First-principles data

When tantalum incorporated on the titanium sublattice in Ti₄Ir₇Si₆ [Im3̄m, no. 229] (1-in-8 replacement) is calculated with GGA-PBEsol, the unit cell dimension a is 7.858 angstrom, the ⟨d_NN⟩ (dopant site, 12-fold coordination) is 2.809 angstrom and the volumetric strain based on volume per atom is 0.317 %.
We ran HSE06+D3(BJ) on gallium incorporated on the platinum sublattice (site 1 of 2) in TiPt₄Se₁₀ [P3̄m1, no. 164] (1-in-12 replacement) (remark: doubtful: it includes the strain energy of another functional's geometry) and found that its substitution energy is -0.32 eV.
When the (112̄0) face of ordered Cd₀.₅Zn₀.₅Se [R3m, no. 160] (d_slab = 8.3 Å) is calculated with GGA-PBEsol, the specific surface energy is 0.32 J m⁻².
When the (100) surface of Pd4Au3In2 [C2/m] (8.3 Å film) is calculated with r²SCAN, the mean nearest-neighbour (NN) spacing is 2.744 angstrom, the geometric slab thickness excluding atomic radii is 6.860 angstrom and the minimum atomic pair distance r_min is 2.666 angstrom.